Calculated properties

formula; symmetry; case; functional; remark; result
N_2O≡Si• dangling bond with added H, near the Si2N2O/Si(001) interface; -; within non-crystalline Si2N2O, 3.4 Å from interface no. 2; DFT-HSE06; "one site in one model; a lower structure may be missing; a form with H as a separate proton is probably lower; not checked against measurements"; "dissociation energy for release of a free H atom, defect charge q = 0 in both initial and final states 3.69 eV; energy gained on binding a free hydrogen atom when the Fermi level lies at the valence band maximum of silicon 1.91 eV"
Ti-for-Si substitutional defect at the coincidence heterointerface between C54 TiSi2(001) and Ru(0001); -; one antisite atom per 0.79 nm², matched at 1:3 surface cells, rotated by 29.9°, Ru strained by 2% and 1.4%, with a the shortest axis and c the longest; RPBE; "the same calculation in r2SCAN missed its lab check; an idealized interface, with no sites tried inside the Ru; the conductor would break within itself first"; Rice–Wang change in W_sep per antisite atom for the antisite on the Ru-side fracture surface (negative if embrittling) -0.19 eV
a regular Si atom (as a self-trapping site) near the interface of SiO2 on Si(001) (model 2); -; 4.9 Å into the amorphous SiO2 from interface 2, at a site bonded to 4 O; TASK; "one site in one model; shallow levels aren't counted"; charge state stable for all Fermi levels in the Si band gap 0.00 e
H-terminated Ge(001)-(2×1); -; "reaction AsH3(g) + H* → AsH2* + H2(g) (exchange with a surface group; the two bonds swap partners) at a surface Sn atom next to Ge, 2.56 nm² simulation cell"; r2SCAN+rVV10; -; "TS distance between the As and Sn atoms that become bonded 3.14 Å; TS distance between the two H atoms that become bonded 0.93 Å; transition-state interatomic distance of the As–H bond broken in the reaction 1.84 Å; transition-state interatomic distance of the Sn–H bond broken in the reaction 2.07 Å; lower bound on the imaginary vibrational wavenumber of the transition state 708 cm^-1"
amorphous indium zinc oxide with an atomic In:Zn ratio of 5:1; -; In atom (bonded to 5 O at 2.09 to 2.16 Å) (the higher in coupling of 2 such), defect-free, melt-quenched sample 4; LAK on r2SCAN geometries; "such values missed their lab check, which had only other elements; a learned potential made the glass"; C_Q (e²qQ/h) of ¹¹⁵In 217 MHz
amorphous indium zinc oxide with an atomic In:Zn ratio of 1:3; -; "In atom (neighbours O at 2.07, 2.12 and 2.17 Å; H at 1.73 Å; nearest metal Zn at 3.23 Å; 1.73 Å from the defect) at an O vacancy holding one H (charge -1; as H on metal; the missing O was bonded to 3 In and 1 Zn; nearest metals Zn at 1.8 Å, In at 1.9 Å, Zn at 2.0 Å, In at 2.8 Å and In at 3.7 Å)"; HSE06 on r2SCAN geometries; "such values missed their lab check, which had only other elements; a learned potential made the glass; it may ionize in a larger cell; metals trap two of the electrons, and in HSE06 such forms are almost never as stable as charge +1; includes a lasting rearrangement of the glass"; "C_Q (e²qQ/h) of ¹¹⁵In 487 MHz; quadrupolar asymmetry 0.82"
alpha-quartz silica; P3_221; complex formed by a Mg dopant on a Si site and a Li interstitial defect, μ_tot(q = +1) = 2 μB, μ_tot(q = 0) = 1 μB; DFT-HSE06; "the spin is unsure; such energies were too low in their lab check"; "vertical PL energy, conduction band electron captured by the defect at q = +1 5.55 eV; vertical excitation energy from the defect level to the CBM, initial charge state 0 7.80 eV; vertical photoionisation energy for hole release from charge state +1 2.27 eV"
gas-phase dissociative ionization e⁻ + YH(OiPr)2 → YH(OiPr) + OiPr⁺ (rearranged) + 2 e⁻; -; -; PBE0-D3(BJ)//ωB97X-D3(BJ); not checked against measurements; minimum energy thermochemically required for the reaction at 0 K 10.42 eV
monoclinic ZrO2; P21/c; Ca on Zr's site next to Nb on Zr's site, in its lowest form at each charge; DFT-r2SCAN; not checked against measurements; "Ω_rel for q = -1 with EF at the valence-band maximum 4.0 Å^3; relaxation volume in charge state -1 with the Fermi level at the conduction band minimum 3.9 Å^3; linear strain dependence of the formation energy under in-plane biaxial tension on (001), defect charge -1, Fermi level pinned at the valence band edge -79 meV/%; dE^f/dε under [100] uniaxial tension, charge state -1, EF = EV -56 meV/%"
gas-phase reaction Hf(N(CH3)2)3Cp + cyclo[NHSiH2NHSiH2] → Hf(NHSiH2NHSiH2(cyclo[CHCHCHCHCH]))(N(CH3)2)3; -; "second reactant: a molecular model of a silazane ring of two Si; surface modeled: silicon nitride"; transition-state theory with Eckart tunneling on PBE0-D3(BJ)//ωB97X-D3(BJ); "not checked against measurements; another of the model's groups binds in the highest saddle, which may lie too low; a structure keeps a stray imaginary mode; part of the path wasn't followed, so the barrier may be higher"; "base-10 logarithm of the limiting high-pressure rate constant k∞ in cm³ molecule⁻¹ s⁻¹ at 100 °C -23.9; base-10 logarithm of the limiting high-pressure rate constant k∞ in cm³ molecule⁻¹ s⁻¹ at 200 °C -22.4; base-10 logarithm of the limiting high-pressure rate constant k∞ in cm³ molecule⁻¹ s⁻¹ at 300 °C -21.3; base-10 logarithm of the limiting high-pressure rate constant k∞ in cm³ molecule⁻¹ s⁻¹ at 400 °C -20.6"
single Sn impurity in phosphosilicate glass at 1 P : 8 Si; -; q = 0 e, averaged over the simulation cells; HSE06 on r2SCAN geometries; "not checked against measurements; the glass is a bond-switching model; an electronic state is unsure; a lower path may be missing; charge or spin leaves the guest in some cells"; diffusion barrier for 10 Å of travel starting at the global-minimum site 3.21 eV
β-Si3N4(0001) with surface group densities of 6.0 nm⁻² for NH2 and 6.0 nm⁻² for NH; -; etch step (*N)2(*NH)Si(OCH3) + HF(g) → (*N)2(*NH)SiF + CH3OH(g) (HF replacing OCH3), lateral cell size: 1.50 nm²; rev-vdW-DF2//r2SCAN+rVV10; r2SCAN+rVV10 missed its lab check on barriers; activation energy Ea with respect to the adsorbed reactant state 1.93 eV
V_As+H near the interface of Al2O3 and Ga-terminated GaAs(001); -; d = 1.7 Å into GaAs, measured from interface 1 (Al2O3 on the upper, cation-terminated (001) face of GaAs); DFT-r2SCAN; "one site in one model; a metastable level in HSE06; the passivant doesn't stay bonded at the defect; includes a wider rearrangement of the stack; its depth differs with its charge; the same calculation in HSE06 missed its lab check"; "energy of the +4/+3 transition level relative to the valence-band edge of GaAs 0.09 eV; energy of the +2/+1 transition level relative to the valence-band edge of GaAs 0.20 eV; energy of the +1/0 transition level relative to the valence-band edge of GaAs 0.00 eV"
H interstitial near the Si(111) interface with Si3N4; -; bonded to 2 Si (charge +1) or 1 Si (charge -1), 4.1 Å into Si from interface 2; HISS; "one site in one model; shallow levels aren't counted; its depth differs with its charge"; "q(EF = E_VBM), Si 1 e; stable charge state at the Si CBM -1 e"
α-gallium nitride; -; complex formed by a Fe dopant on a Ga site and a Si dopant on a Ga site, charge 0, C1 symmetry, local vibrational mode: the 2nd highest of 8, mainly a stretch of N-Si; PBEsol at r2SCAN's lattice; may lie within the host's longitudinal optical band; mode frequency (harmonic) 747 cm^-1
reaction SiCH3* → CH3* + Si* on Co/Si-terminated CoSi(100) precovered with 6.8 N per nm²; -; periodic surface cell of 1.17 square nanometres; RPBE//rev-vdW-DF2; "the surface itself rearranges; the layer rearranges into a lower form than its reference; the layer has a lower arrangement that the search missed; counts from the reactant's rearranged layer; may include a further rebuilding of the surface"; reaction barrier measured from the adsorbed reactant 1.14 eV
amorphous HfO2 with a surface OH density of 6.7 nm⁻²; -; "C atom (bonded to 3 H and Al; 0.3 Å below the adsorbate-free surface's top heavy atom) of intact adsorbed AlMe2(OiPr), θ = 0.84 nm⁻²"; r2SCAN ΔSCF on r2SCAN+rVV10 geometries; "not checked against measurements; one small patch, and a learned potential made the glass"; "core-level C 1s binding-energy shift (relative to C bonded to 3 H and Al in gaseous AlMe2(OiPr), 1.95 Å from its heavy neighbour) -2.35 eV; initial-state part of the C 1s shift (relative to C bonded to 3 H and Al in gaseous AlMe2(OiPr), 1.95 Å from its heavy neighbour) -1.15 eV; final-state (screening) part of the C 1s shift (relative to C bonded to 3 H and Al in gaseous AlMe2(OiPr), 1.95 Å from its heavy neighbour) -1.20 eV"
Ge(100)-(2×1):Br with one Br per dimer atom; -; etch step (*Ge)2(*GeBr)GeBr + HCl(g) → (*Ge)2GeBrCl + *GeHBr (HCl breaking the Ge-Ge dimer bond), lateral cell size: 1.28 nm²; rev-vdW-DF2//r2SCAN+rVV10; not checked against measurements; "binding energy of the reactant to the surface (negative if bound) -0.19 eV; reaction energy from separated reactants to product 0.53 eV"
pre-reaction complex of the gas-phase ligand exchange MoH2Cl2 + SiH4 → MoH3Cl + SiH3Cl; -; triplet spin state; r2SCAN-D4//ωB97X-D3(BJ); not checked against measurements; enthalpy relative to the separated reactants at 298 K -32.8 kJ mol⁻¹
silicon–silicon bond cleavage of SiH3–SiH3 by water in aqueous solution, modelling silicon; -; pure water, 6 explicit water molecules added, via the associative pathway; ωB97M-V/SMD//B3LYP-D4; this method missed its lab check; "largest free energy barrier at 25 °C measured from the reactants or any preceding minimum 120.1 kJ mol⁻¹; log10 of the per-bond transition state theory rate in s⁻¹ at 25 °C in pure H2O -8.2"
substitutional Si replacing one Ti atom at a depth of 0.2 Å beneath the TiN(100) surface; -; -; rev-vdW-DF2; -; "height of Si relative to the top atomic plane of the clean surface -0.18 Å; Si displacement from the ideal lattice site 0.01 Å; distance between Si and the closest N atom 1.84 Å; net Bader charge of Si 2.56 e; maximum displacement of the host atoms 0.14 Å"
single GeTe sheet adopting the SnS crystal structure; -; with no polar displacement, on the polar form's lattice; DFT-r2SCAN; "not checked against measurements; the gap closes, so it's sensitive to the k-mesh"; energy relative to the polar phase 178.79 meV per 4-atom cell
aluminum fluoride; -; F recoil, α-AlF3, 2-fold coordinated by Al, 176-atom supercell at 0 K, recoil along [-0.74 -0.26 1 0.58], 97° from the nearest bond direction, impact parameter 0.1 Å to the F atom 2.9 Å ahead; r2SCAN molecular dynamics; "not checked against measurements; from the kinematics of one head-on collision with a free atom"; "lowest Xe ion impact energy that can deliver the threshold recoil for any residual damage 53.7 eV; threshold electron energy for any lasting knock-on damage 175 keV"
the gas-phase ligand exchange TaF5 + GeH4 → TaHF4 + GeH3F; -; -; transition-state theory with Eckart tunneling on ωB97M-V//ωB97X-D3(BJ); not checked against measurements; "base-10 logarithm of the limiting high-pressure rate constant k∞ in cm³ molecule⁻¹ s⁻¹ at 100 °C -26.1; base-10 logarithm of the limiting high-pressure rate constant k∞ in cm³ molecule⁻¹ s⁻¹ at 200 °C -23.3; base-10 logarithm of the limiting high-pressure rate constant k∞ in cm³ molecule⁻¹ s⁻¹ at 300 °C -21.4; base-10 logarithm of the limiting high-pressure rate constant k∞ in cm³ molecule⁻¹ s⁻¹ at 400 °C -20.1"